crystal, space group, method, result
tetragonal CaZn₂Ga₂, I4/mmm, r2SCAN meta-GGA, atomic volume 18.8 Å^3/atom
MgGaRhO4, Imma, r2SCAN meta-GGA, distance to the convex hull 0.0 meV/atom; cohesive energy of the solid 5.01 eV atom⁻¹; density 5.93 g/cm^3
B1 NdSb, -, r2SCAN+rVV10, imaginary dielectric function ε2 (interband only) at 0.5 eV 2.7; imaginary dielectric function ε2 (interband only) at 0.75 eV 12; imaginary dielectric function ε2 (interband only) at 1 eV 17; imaginary dielectric function ε2 (interband only) at 1.25 eV 14; imaginary dielectric function ε2 (interband only) at 1.5 eV 12; imaginary dielectric function ε2 (interband only) at 2 eV 11
rhombohedral C₁₂H₂₄N₃O₁₂Tb, R3, r2SCAN+rVV10, average QTAIM charge of N -1.31 e; average QTAIM charge of H 0.27 e; average QTAIM charge of Tb 2.30 e; average QTAIM charge of C 0.88 e; average QTAIM charge of O -1.29 e